DFT results

With PBEsol, we obtain for tetragonal Ga₂NiTa [P4/mmm, tetragonal] an elastic stiffness c33 of 269.5 GPa, an elastic stiffness c44 of 102.3 GPa, a Hill-averaged Poisson ratio of 0.302, an isotropic aggregate VP of 5.067 km s⁻¹, an aggregate shear-wave velocity VS of 2.700 km s⁻¹ and a Debye temperature from elastic wave velocities of 371.3 K. Calculations on tetragonal Ni₃PtFe₂Re₄ [P4mm, tetragonal] with r2SCAN-L (remark: doubtful: it includes the strain energy of another functional's geometry) yield a formation enthalpy of 0.13 eV atom⁻¹. Calculations on trigonal Mo₃S₄Te₂ [P3m1, trigonal] ((0001)-plane biaxial strain: -1%) with vdW-DF3-opt2 yield a strain energy of 3.160 meV per atom and an average in-plane normal stress (+ tensile, − compressive) of -2.358 GPa. Calculations on monoclinic Sn₂Ba₄As₅ [P2/m, monoclinic] with AM05 (remark: doubtful: it includes the strain energy of another functional's geometry) yield a formation enthalpy of -0.77 eV atom⁻¹.